ScTaO4 [C2/m] was studied in r2SCAN0, where its static dielectric constant equals 14.7.